Simulation summary

## α-cristobalite SiO$_2$ cut along the (101) plane and hydroxylated to 4.9 Q³ Si–OH groups per nm², etch step (*O)3Si(SH) + HCl(g) → (*O)3SiCl + H2S(g) (HCl replacing SH), 1.63 nm² surface cell
rev-vdW-DF2//r²SCAN+rVV10 results
remark: not checked against measurements
adsorption energy ΔE$_{ads}$ of the unreacted species (more negative = more strongly bound): -0.35 eV
energy of reaction for infinitely separated reactants and products: -0.20 eV
ΔE$_{rxn}$ from isolated reactants to adsorbed products (before desorption): -0.63 eV
desorption energy E$_{des}$ of the volatile product: 0.43 eV

## Si(111) with a monolayer of H (one on each outermost Si atom), etch step (*Si)SiHCl2 + HCl(g) → *SiH + SiHCl3(g) (HCl breaking the last Si-Si back bond), 1.15 nm² surface cell
HSE06-D3(BJ)//r²SCAN+rVV10 with a ωB97M-V cluster correction results
remark: not checked against measurements
adsorption energy ΔE$_{ads}$ of the unreacted species (more negative = more strongly bound): -0.21 eV
energy of reaction for infinitely separated reactants and products: -0.53 eV
ΔE$_{rxn}$ from isolated reactants to adsorbed products (before desorption): -0.87 eV
desorption energy E$_{des}$ of the volatile product: 0.34 eV